{"formula": "thermal ALD of CoSi2 on Co/Si-terminated CoSi2(110) from Co(EtCp)2, then Si2Cl6, then H2", "case": "doses: 10 Pa for 2 s then 100 Pa for 10 s then 100 Pa for 10 s, with 5 s purges", "xc": "a mean-field microkinetic model on optB88-vdW//rev-vdW-DF2 (worse than guessing on published processes)", "remark": "this model missed its lab check; growth from the precursor alone may be false; the model has no sink for the precursor's carbon, so any that stays limits growth; no growth of CoSi2, with solid SiC favoured; that may be false, as this functional puts deposition too far uphill", "net growth per cycle (GPC) of Co at 200 °C [atoms/nm²]": 0.010, "net growth per cycle (GPC) of Si at 200 °C [atoms/nm²]": 0.020, "net growth per cycle (GPC) of Co at 300 °C [atoms/nm²]": 0.021, "net growth per cycle (GPC) of Si at 300 °C [atoms/nm²]": 0.042}